Simulation summary

Calculations on IrCrTe (Cmcm, no. 63) ([010]–[001] shear strain: +2.4%) with DFT (LDA) yield a DOS near EF (about ±0.2 eV) of 0.408 states/eV per atom.
Calculations on Ag5Sn (R32) (+1.2% biaxial strain in the (10-10) plane) with DFT-PBEsol yield a DOS near EF (about ±0.2 eV) of 0.262 states/eV per atom, a total energy per atom referenced to zero strain of 2.118 meV/atom and a mean in-plane stress σ∥ (positive = tensile) of 1.670 GPa.
Calculations on In₂La₄O (I4/mmm, no. 139) with BLYP yield a DOS near EF (about ±0.2 eV) of 0.787 states/eV per atom.
Calculations on ε-InAu₃ (+1.5% biaxial strain parallel to (001)) with WC yield a DOS near EF (about ±0.2 eV) of 0.332 states/eV per atom.
Calculations on TiCoAl (I4mm) (-1% uniaxial strain along [001]) with DFT (LDA) yield a DOS near EF (about ±0.2 eV) of 0.898 states/eV per atom, a mean Fermi speed of 2.357 10⁵ m/s, a total energy per atom referenced to zero strain of 0.558 meV/atom and a uniaxial stress σ (positive in tension) of -1.089 GPa.
Calculations on In₂RuLi (Fm3̄m, no. 225) with GAM yield a DOS near EF (about ±0.2 eV) of 0.546 states/eV per atom and a mean Fermi speed of 5.947 10⁵ m/s.
Calculations on Al₂PtRu₃Ti₂ (P4/mmm, no. 123) with OFR2 yield a DOS near EF (about ±0.2 eV) of 0.255 states/eV per atom.
Calculations on ScLaMg₆ (P4/mmm, no. 123) with TPSS yield a DOS near EF (about ±0.2 eV) of 0.572 states/eV per atom.
Calculations on GaPt₂Hf (P6₃/mmc, no. 194) (lattice parameters set to TiPt₂Ga values) with DFT (r2SCAN) yield a DOS near EF (about ±0.2 eV) of 0.378 states/eV per atom.
With rev-vdW-DF2, we obtain for Pd₂CaPSi (I4mm, no. 107) (lattice parameters set to CaPd₂PAs values) a DOS near EF (about ±0.2 eV) of 0.465 states/eV per atom.
With LAK, we obtain for W₂P₃ (P6̄m2, no. 187) a DOS near EF (about ±0.2 eV) of 0.216 states/eV per atom.
With DFT (r2SCAN), we obtain for CoAuTa (P6₃/mmc, no. 194) (remark: doubtful) a DOS near EF (about ±0.2 eV) of 0.753 states/eV per atom.
Calculations on Al₇Ag (Cmmm, no. 65) with vdW-DF (remark: doubtful) yield a DOS near EF (about ±0.2 eV) of 0.327 states/eV per atom.
With r2SCAN+SOC, we obtain for Ta2Mo2CN (P-3m1) a DOS near EF (about ±0.2 eV) of 0.546 states/eV per atom.
With HISS, we obtain for Au₅Sc (P6̄2m, no. 189) (remark: doubtful: the average over energy may be far from the value at the Fermi level itself, and can even change the other way) a DOS near EF (about ±0.2 eV) of 0.392 states/eV per atom.
With DFT (LDA), we obtain for dicobalt nitride (Pnnm, no. 58) ([010]–[100] shear strain: +5.4%) a DOS near EF (about ±0.2 eV) of 0.865 states/eV per atom.
With MS1, we obtain for SnCd₄Se₅ (I4/mmm, no. 139) (uniaxially strained by +2% along [110], zero transverse strain) a DOS near EF (about ±0.2 eV) of 0.151 states/eV per atom.
Calculations on InGa₃NAs₃ (Pmm2, no. 25) with r2SCAN+SOC yield a DOS near EF (about ±0.2 eV) of 0.019 states/eV per atom.
With r2SCAN-L, we obtain for Zn₃CuBa (I4mm, no. 107) (lattice parameters set to BaPtZn₃ values) a DOS near EF (about ±0.2 eV) of 0.651 states/eV per atom.
Calculations on In₃Rh₂ (P3̄m1, no. 164) (uniaxially strained by -2.4% along [0001], zero transverse strain) with SCAN yield a DOS near EF (about ±0.2 eV) of 0.625 states/eV per atom.
With HSE12s, we obtain for Zn₂Si (Fm3̄m, no. 225) ((001)-plane biaxial strain: +2%, cell clamped out of plane) a DOS near EF (about ±0.2 eV) of 0.171 states/eV per atom, a mean Fermi speed of 10.12 10⁵ m/s, a total energy per atom referenced to zero strain of 7.173 meV/atom and a mean in-plane stress σ∥ (positive = tensile) of 3.091 GPa.
With DFT (LDA), we obtain for VCu₂TeS₃ (Cm, no. 8) (-0.75% biaxial strain parallel to (001)) a DOS near EF (about ±0.2 eV) of 0.561 states/eV per atom.
With LDA (VWN), we obtain for TaSi (Pnma) (+0.5% uniaxial strain along [001]) a DOS near EF (about ±0.2 eV) of 0.535 states/eV per atom.
With AM05, we obtain for GeSi₂ (Fddd, no. 70) a DOS near EF (about ±0.2 eV) of 0.417 states/eV per atom.